Computed values

| Formula | Case | Method | Remark | Surface excess energy per unit area, averaged over both sides and referenced to the equally strained crystal [J m⁻²] | Excess energy over the strain-free bulk monoclinic polymorph (P21/c) [meV per cation] | Vacuum level on the side the polarization points toward minus that on the opposite side [eV] |
|---|---|---|---|---|---|---|
| a free-standing (011) film of 8 cation layers cut from polar orthorhombic (Pca21) ZrO2 | polar axis c, at -1.5% biaxial strain, bare, faces named by its polarization as cut | LDA on r2SCAN+rVV10 geometries | not checked against measurements; the film left that phase as it relaxed, and what it became depends on the search | 1.407 | 437.2 | 0.00 |